First-principles data

| Crystal | Symmetry | Case | Theory | Remark | Result |
|---|---|---|---|---|---|
| ZnTlAlSe3Te | P1 | -0.5% biaxial strain in the (001) plane | HSE | - | average volume per atom 27.9 Å3/atom |
| triclinic Cd2Mg4Se5Te | #1 | - | r²SCAN | - | direction-averaged optical dielectric constant 4.964; long-wavelength index of refraction (isotropic average) 2.228 |
| tetragonal Pd2PtSc | #123 | - | mBEEF | - | ΔEf -1.01 eV atom⁻¹ |
| tetragonal MnSnTe4Tl2 | #121 | - | r2SCAN+rVV10 | - | calculated energy gap 0.85 eV |
| monoclinic copper dialuminide (CuAl2) | #10 | - | GGA-PBEsol | - | average DOS within approximately ±0.2 eV of the Fermi level 0.289 states/eV per atom; free-carrier plasma energy averaged over all directions 8.290 eV; orientationally averaged ρλ figure of merit 8.328 10⁻¹⁶ Ω m² |
| orthorhombic Mg3MoP4 | #31 | - | GGA-PBEsol | - | polycrystalline shear modulus in the Voigt-Reuss-Hill approximation 10.49 GPa; Young's modulus (Voigt–Reuss–Hill average) 29.66 GPa; Poisson's ratio νH in the Hill approximation 0.414; longitudinal sound velocity vl (polycrystalline) 5.236 km s⁻¹; transverse sound velocity vt of the polycrystalline aggregate 2.009 km s⁻¹ |
| Co8Al3C | P422 | - | BEEF-vdW | - | ΔEf 0.15 eV atom⁻¹ |
| monoclinic C2GeSi4Sn5 | #8 | (001) in-plane biaxial strain of +2% | HSEsol | - | E(ε) − E(0) 10.48 meV per atom; mean in-plane stress σ∥ (positive = tensile) 3.814 GPa |
| In3GaN2Sb2 | Cm | - | LDA | - | calculated energy gap 0.00 eV |
| cubic AgPPd | #216 | - | WC | - | average DOS within approximately ±0.2 eV of the Fermi level 0.552 states/eV per atom; ⟨vF⟩ 7.097 10⁵ m/s |
| Cu3Au-type Cu3Pd | - | pressure: 1.5 GPa | MEAM (force field) | without LO-TO splitting | highest optical phonon frequency at Γ 217 1/cm |
| tetragonal Al3CoRu2 | #123 | - | PET-OMat-S (machine-learned potential) | - | polycrystalline shear modulus in the Voigt-Reuss-Hill approximation 99.41 GPa; Young's modulus (Voigt–Reuss–Hill average) 252.9 GPa; single-crystal elastic constant C11 276.2 GPa; single-crystal elastic constant C12 130.2 GPa; single-crystal elastic constant C13 138.8 GPa; single-crystal elastic constant C33 298.9 GPa |